Computed values

With DFT-r2SCAN, we obtain for tetragonal CuAg<sub>2</sub>InTiSe<sub>4</sub> (space group No. 111) (remark: doubtful) a m<sub>h</sub>* (harmonic average over directions) of 1.658 m_e. Calculations on Ge2SnCl8 (space group C2/m) with vdW-DF-cx yield a m<sub>h</sub>* (harmonic average over directions) of 0.899 m_e. Calculations on tetragonal BaSrW<sub>2</sub>O<sub>8</sub> (space group No. 119) with vdW-DF3-opt1 (remark: doubtful) yield a m<sub>h</sub>* (harmonic average over directions) of 2.633 m_e. With TM, we obtain for trigonal RbPtO<sub>6</sub>I (space group No. 149) (remark: doubtful) a m<sub>h</sub>* (harmonic average over directions) of 6.027 m_e. Calculations on monoclinic Hg<sub>2</sub>Zn<sub>3</sub>S<sub>4</sub>Se (space group No. 8) with BEEF-vdW yield a m<sub>h</sub>* (harmonic average over directions) of 0.247 m_e. Calculations on rhombohedral MgCd<sub>2</sub>ZnS<sub>4</sub> (space group No. 160) with GAM yield a m<sub>h</sub>* (harmonic average over directions) of 0.550 m_e. Calculations on trigonal BaCa<sub>2</sub>MgSi<sub>2</sub>O<sub>8</sub> (space group No. 147) with optPBE-vdW (remark: doubtful) yield a m<sub>h</sub>* (harmonic average over directions) of 4.077 m_e. Calculations on Mg6TeSe5 (space group C2/m) with LAK (remark: doubtful) yield a m<sub>h</sub>* (harmonic average over directions) of 0.672 m_e.